Simulation summary

hexagonal Al₃Y in P6₃/mmc, vacancy on the aluminum sublattice complexed with a nitrogen interstitial defect, in a hole beside the vacant site / RPBE + defect scattering theory (remark: not checked against measurements) / Δρ_0,avg/c in the dilute limit 61.8 μΩ cm per at.%
hexagonal VSi₂ in P6₂22, vacancy on the vanadium sublattice complexed with a hydrogen interstitial defect / r2SCAN + defect scattering theory (remark: not checked against measurements; only the initial slope, as a whole at.% may add far less) / Δρ_0,avg/c in the dilute limit 68.0 μΩ cm per at.% / a-axis residual resistivity per atomic percent in the dilute limit 86.5 μΩ cm per at.% / c-axis residual resistivity per atomic percent in the dilute limit 31.1 μΩ cm per at.%
orthorhombic LuSi in Cmcm, vacancy on the lutetium sublattice complexed with a nitrogen interstitial defect, in a hole beside the vacant site / r2SCAN + defect scattering theory (remark: not checked against measurements; probably only metastable against splitting into two defects) / Δρ_0,avg/c in the dilute limit 66.2 μΩ cm per at.% / a-axis residual resistivity per atomic percent in the dilute limit 108 μΩ cm per at.% / dρ_0,b/dc (c → 0) 73.7 μΩ cm per at.% / c-axis residual resistivity per atomic percent in the dilute limit 17.2 μΩ cm per at.%
hexagonal Ti₅Si₃ in P6₃/mcm, vacancy on the titanium sublattice complexed with a nitrogen interstitial defect, vacant Ti site, Wyckoff position 4d / r2SCAN + defect scattering theory (remark: not checked against measurements; only the initial slope, as a whole at.% may add far less; only metastable, as the same atoms are lower as a pair) / Δρ_0,avg/c in the dilute limit 111 μΩ cm per at.% / a-axis residual resistivity per atomic percent in the dilute limit 129 μΩ cm per at.% / c-axis residual resistivity per atomic percent in the dilute limit 75.9 μΩ cm per at.%
HfAl in Cmcm, C at a vacancy of Al near Al on Hf's site / r2SCAN + defect scattering theory (remark: not checked against measurements; another form has nearly the same energy) / Δρ_0,avg/c in the dilute limit 56.4 μΩ cm per at.% / a-axis residual resistivity per atomic percent in the dilute limit 23.6 μΩ cm per at.% / dρ_0,b/dc (c → 0) 78.9 μΩ cm per at.% / c-axis residual resistivity per atomic percent in the dilute limit 66.7 μΩ cm per at.%
cubic NiSi₂ in Fm3̄m, added Pt atom, having replaced one Ni by kick-out, that Ni pushed off its site / RPBE + defect scattering theory (remark: not checked against measurements; the real crystal may never be dilute in its defects; less reliable, as a host atom has left its site) / residual resistivity increase per at.% of defects, dilute limit 14.0 μΩ cm per at.%
HfSi in Pnma, interstitial N next to a vacancy of Hf / r2SCAN + defect scattering theory (remark: not checked against measurements; only the initial slope, as a whole at.% may add far less; spin-orbit coupling would change it) / Δρ_0,avg/c in the dilute limit 125 μΩ cm per at.% / a-axis residual resistivity per atomic percent in the dilute limit 125 μΩ cm per at.% / dρ_0,b/dc (c → 0) 112 μΩ cm per at.% / c-axis residual resistivity per atomic percent in the dilute limit 139 μΩ cm per at.%
cubic Al₂Y in Fd3̄m, added Y atom, having replaced one Al by kick-out, that Al pushed off its site / RPBE + defect scattering theory (remark: not checked against measurements; less reliable, as a host atom has left its site) / residual resistivity increase per at.% of defects, dilute limit 68.3 μΩ cm per at.%
trigonal Ni₂Al₃ in P3̄m1, oxygen interstitial defect, displacing one Ni atom from its lattice site / LAK + defect scattering theory (remark: not checked against measurements; less reliable, as a host atom has left its site) / Δρ_0,avg/c in the dilute limit 30.2 μΩ cm per at.%
tetragonal CuAl₂ in I4/mcm, Cl at a vacancy of Al near Al on Cu's site / PBEsol + defect scattering theory (remark: not checked against measurements) / Δρ_0,avg/c in the dilute limit 13.8 μΩ cm per at.%
orthorhombic ZrAl in Cmcm, vacancy on the aluminum sublattice complexed with a carbon interstitial defect, in a hole beside the vacant site / RPBE + defect scattering theory (remark: not checked against measurements) / Δρ_0,avg/c in the dilute limit 36.9 μΩ cm per at.%
orthorhombic Ni₅Al₃ in Cmmm, vacancy on the nickel sublattice complexed with a nitrogen interstitial defect, Ni vacancy at the 4e site, setting with a < b / LAK + defect scattering theory (remark: not checked against measurements) / Δρ_0,avg/c in the dilute limit 41.4 μΩ cm per at.%
tetragonal Al₃Ta in I4/mmm, vacancy on the aluminum sublattice complexed with an oxygen interstitial defect, Al vacancy at Wyckoff 2b, D0_22 structure / PBEsol + defect scattering theory (remark: not checked against measurements; only the initial slope, as a whole at.% may add far less; spin-orbit coupling would change it; probably only metastable against splitting into two defects) / Δρ_0,avg/c in the dilute limit 224 μΩ cm per at.%
orthorhombic CaSi in Cmcm, vacancy on the calcium sublattice complexed with a carbon interstitial defect / r2SCAN + defect scattering theory (remark: not checked against measurements; only metastable, as the same atoms are lower as a pair) / Δρ_0,avg/c in the dilute limit 66.1 μΩ cm per at.% / a-axis residual resistivity per atomic percent in the dilute limit 50.6 μΩ cm per at.% / dρ_0,b/dc (c → 0) 103 μΩ cm per at.% / c-axis residual resistivity per atomic percent in the dilute limit 45.0 μΩ cm per at.%
cubic Al₃Lu in Pm3̄m, added Cl atom, having replaced one Al by kick-out, that Al pushed off its site / RPBE + defect scattering theory (remark: not checked against measurements; a host atom left its site as it relaxed) / residual resistivity increase per at.% of defects, dilute limit 30.7 μΩ cm per at.%
orthorhombic PdSi in Pnma, off-center Cl on Pd's site / PBEsol + defect scattering theory (remark: not checked against measurements; only metastable, as the same atoms are lower as a pair) / Δρ_0,avg/c in the dilute limit 38.3 μΩ cm per at.%
TiSi in Pnma, interstitial O next to a vacancy of Ti / r2SCAN + defect scattering theory (remark: not checked against measurements; only the initial slope, as a whole at.% may add far less) / Δρ_0,avg/c in the dilute limit 117 μΩ cm per at.% / a-axis residual resistivity per atomic percent in the dilute limit 121 μΩ cm per at.% / dρ_0,b/dc (c → 0) 112 μΩ cm per at.% / c-axis residual resistivity per atomic percent in the dilute limit 117 μΩ cm per at.%
cubic Ag in Fm3̄m, silver vacancy complexed with a hydrogen interstitial defect / PBEsol + defect scattering theory / residual resistivity increase per at.% of defects, dilute limit 3.59 μΩ cm per at.%
Al6Re in Cmcm, interstitial O next to a vacancy of Re / PBEsol + defect scattering theory (remark: not checked against measurements; only the initial slope, as a whole at.% may add far less; probably only metastable against splitting into two defects) / Δρ_0,avg/c in the dilute limit 135 μΩ cm per at.%
Hf2Si in I4/mcm, interstitial O next to a vacancy of Hf / LAK + defect scattering theory (remark: not checked against measurements) / Δρ_0,avg/c in the dilute limit 102 μΩ cm per at.%
hexagonal Zr₄Al₃ in P6/mmm, O at a vacancy of Al near Al on Zr's site, substituting one 2d Zr atom / PBEsol + defect scattering theory (remark: not checked against measurements) / Δρ_0,avg/c in the dilute limit 58.1 μΩ cm per at.%
rhombohedral Al₅Mo in R3̄c, vacancy on the aluminum sublattice complexed with an oxygen interstitial defect, Al vacancy at Wyckoff 18e / RPBE + defect scattering theory (remark: not checked against measurements) / Δρ_0,avg/c in the dilute limit 32.4 μΩ cm per at.%
hexagonal Al₅W in P6₃22, vacancy on the aluminum sublattice complexed with a carbon interstitial defect, empty 2b site of the Al sublattice / LAK + defect scattering theory (remark: not checked against measurements; only the initial slope, as a whole at.% may add far less) / Δρ_0,avg/c in the dilute limit 36.9 μΩ cm per at.%
trigonal Cu₂Al₃ in P3̄m1, rearranged defect that replaces one Cu with Cl / RPBE + defect scattering theory (remark: not checked against measurements; less reliable, as a host atom has left its site) / Δρ_0,avg/c in the dilute limit 29.1 μΩ cm per at.%